Computed values

Ca2ScIO6 (R3) was studied in r2SCAN, where its E_form equals -2.4 eV per atom.
Ta3MoAs4 (C2, #5) was studied in HSE06, where its E_form equals -0.6 eV per atom.
VIn2F4 (I4/mmm) was studied in PBEsol, where its lowest zone-center optical phonon frequency (negative if imaginary) equals -36.02 1/cm.
Zn4SeS3 (P-43m, #215) was studied in PBEsol, where its volume equals 20 Å^3/atom.
Within LDA, CuAu-I-type MnNi is found to have an E_form of 0.2 eV per atom.
Within r2SCAN, Rb2ThPbSeS3 (Pm, #6) is found to have a mean bond length between the Rb site and its 6 nearest neighbours of 3.405 angstrom.
MoAs2 (P63/mmc, #194) (at the lattice parameters of CrAs2) was studied in WC, where its density of states within about 0.2 eV of the Fermi energy equals 0.158 states/eV per atom.
TaMoAs2 (Imm2, #44) (under biaxial strain of -2% in the (100) plane) was studied in rSCAN, where its volume equals 16 Å^3/atom.
Within LDA, TiF (R-3m, #166) (under 6 GPa) is found to have a density of states within about 0.2 eV of the Fermi energy of 0.319 states/eV per atom and an average band velocity magnitude at E_F of 1.754 10⁵ m/s.
Within PET-OMat-S+D3(BJ) (machine-learned potential), Rb4SeTe (R-3m, #166) (under biaxial strain of -1.2% in the (11-20) plane) is found to have a strain energy of 0.853 meV/atom and an average in-plane stress (tensile positive) of -0.252 GPa.
Within PBEsol, RbKAuAs (Ama2, #40) (remark: doubtful) is found to have a total (electronic + ionic) dielectric constant of 13.
Ge2Si (P3m1, #156) was studied in MS0, where its computed bandgap equals 1.0 eV.
Within LDA, Mo4SnPb3O16 (R3, #146) (remark: doubtful: it includes the strain energy of another functional's geometry) is found to have an E_form of -1.9 eV per atom.
Within PBEsol, BaCuAlSi2 (I-4m2, #119) (+0.8% strain applied along the [001] axis) is found to have a density of states within about 0.2 eV of the Fermi energy of 0.246 states/eV per atom, a strain energy of 0.449 meV/atom and a uniaxial stress (tension positive) of 0.781 GPa.
Within WC, LiCu3 (Pmm2, #25) is found to have a density of states within about 0.2 eV of the Fermi energy of 0.333 states/eV per atom.
Ti2Ni (I4/mmm, #139) was studied in r2SCAN, where its (ρλ)_ab equals 9.327 10⁻¹⁶ Ω m² and its (ρλ)_c equals 12.40 10⁻¹⁶ Ω m².
Within HISS, Si2CN4 (Aea2) (+2.4% uniaxial strain along [100], other dimensions held) (remark: without LO-TO splitting) is found to have an ω_max(Γ) of 2369 1/cm.
MgMoAu2 (P4/mmm) (on the lattice of MgMoIr2) was studied in r2SCAN, where its density of states within about 0.2 eV of the Fermi energy equals 0.399 states/eV per atom, its average band velocity magnitude at E_F equals 5.861 10⁵ m/s, its Drude plasma energy ħω_p averaged over directions equals 6.042 eV, its in-plane Drude plasma frequency equals 6.929 eV, its ⟨ρλ⟩ (orientational average) equals 10.99 10⁻¹⁶ Ω m² and its (ρλ)_ab equals 8.543 10⁻¹⁶ Ω m².
Within r2SCAN, Y2Co3Al (R-3m, #166) is found to have a density of states within about 0.4 eV of the Fermi energy of 1.032 states/eV per atom and a max. Γ phonon freq. (computed cell) of 364.0 1/cm.
Within r2SCAN, La2GaAl2Ge (P-6m2, #187) is found to have a (ρλ)_c of 26.05 10⁻¹⁶ Ω m².
MoIr5Al4 (P4/mmm, #123) was studied in PET-OMAD-S (machine-learned potential), where its volume equals 14 Å^3/atom.
Al4BAs3Sb2 (R3m, #160) (under 0.5 GPa) was studied in HSE06, where its volume equals 23 Å^3/atom.
Sr2PtCu3 (R-3m, #166) was studied in MACE-MPA-0 (machine-learned potential), where its volume equals 19 Å^3/atom.
CdLaAg2 (R-3m, #166) was studied in PBEsol, where its density of states within about 0.2 eV of the Fermi energy equals 0.777 states/eV per atom, its average band velocity magnitude at E_F equals 4.573 10⁵ m/s, its VRH shear modulus G equals 20.77 GPa, its VRH-averaged elastic modulus E equals 56.28 GPa, its C11 equals 117.2 GPa and its C12 equals 58.12 GPa.
La4Sc4SeS (C2/m, #12) (at the lattice parameters of La4Al4SeS) was studied in PBEsol (remark: without LO-TO splitting), where its ω_max(Γ) equals 355 1/cm.
ScAlN2 (R3m, #160) (under biaxial strain of +3% in the (0001) plane) was studied in PET-OMAD-S (machine-learned potential), where its lowest zone-center optical phonon frequency (negative if imaginary) equals 178.4 1/cm, its directionally averaged lattice thermal conductivity κ_L at room temperature equals 56.89 W/m-K, its phonon thermal conductivity perpendicular to the c-axis at room temperature equals 63.09 W/m-K, its κ_L along the c axis at room temperature equals 44.50 W/m-K and its Tr(κ_L)/3 at room temperature with zero isotopic mass variance equals 56.93 W/m-K.
NbNiGe (F-43m) was studied in PBEsol, where its volume equals 15 Å^3/atom.
Within PBEsol+U, AlAsO4 (F-43m) is found to have a VRH shear modulus G of 31.26 GPa, a VRH-averaged elastic modulus E of 85.42 GPa, a C11 of 128.4 GPa, a C12 of 95.81 GPa and a C44 of 48.26 GPa.
SrLa2S2F4 (I4/mmm, #139) (+1% biaxial strain in (001), no Poisson relaxation) was studied in r2SCAN (remark: without LO-TO splitting), where its ω_max(Γ) equals 371 1/cm.
Mg2Zn3Al (R-3m) (+1.6% biaxial strain in the (0001) plane, other dimensions held) was studied in PBEsol (remark: without LO-TO splitting), where its ω_max(Γ) equals 337 1/cm.
Within r2SCAN, Ga5PAs4 (I-4, #82) is found to have an electron effective mass of 0.07 m_e.
In2Ga2P3Sb (R3m, #160) was studied in vdW-DF-C09, where its E_form equals -0.2 eV per atom.